Simulation summary

Compound	Symmetry	System	Theory	Result
ThC	-	(001) film, ca. 8 Å thick, outermost thorium exchanged for zirconium	PBEsol+SOC	electron work function 4.1 eV
trigonal Cd6SeTe5	P3m1	neutral antisite Se on the Te sublattice (site 1 of 5), cell size N_atoms = 36	DSH	calculated largest energy gap near the Fermi level 1.250 eV; calculated ε(lowest unoccupied) − ε(highest occupied) 1.250 eV